Simulation summary

A neutral O interstitial in Nb2W2S7Te (P3m1) (36-atom cell, from the pure elements) was studied in r²SCAN+D3(BJ)-ATM (remark: doubtful: it includes the strain energy of another functional's geometry), where its E_f equals -2.53 eV. Within HSE06, Al substituting for Sn in SnGe2Si2 (P-1) (1 in 6) (remark: doubtful: it includes the strain energy of another functional's geometry) is found to have a substitution energy E_sub of 0.36 eV.